DFT results

With HSE06, we obtain for Mn2FeCr3O8 (space group R-3m) a maximum absolute site-projected moment within Mn spheres of 4.02 μB, a maximum absolute site-projected moment within Fe spheres of 4.02 μB and a maximum absolute site-projected moment within Cr spheres of 2.48 μB.